Computed values

| Formula | Space group | Method | Theoretical bandgap [eV] |
|---|---|---|---|
| SrZnVF6 | P312, #149 | DFT-HSE06 | 2.9 |